DFT results

a-GeSe<sub>2</sub>, sampled over 5 simulation boxes of 102 atoms by rev-vdW-DF2 on r2SCAN+rVV10 geometries (remark: a learned potential made the glass) → calculated median electronic gap at k = 0 including band tails 0.94 eV
a-In<sub>2</sub>O<sub>3</sub>, sampled over 5 simulation boxes of 105 atoms by PBE0-D3(BJ) on r2SCAN+rVV10 geometries (remark: a learned potential made the glass) → calculated median electronic gap at k = 0 including band tails 2.84 eV